DFT results

Formula & System & Theory & Remark & Adsorbate binding energy (negative = attractive) [eV] & ΔΔE_ads vs. clean surface (positive = weaker binding) [eV] \\
\hline
N$_{2}$H$_{4}$ on CO/Ir(111) at a precoverage of 7.8 CO/nm² & 1.03 nm² surface supercell & r2SCAN+rVV10//rev-vdW-DF2 & the same calculation in rev-vdW-DF2 missed its lab check on clean surfaces; the layer rearranges into a higher form than its reference, and a lower one may exist & -1.74 & 0.25 \\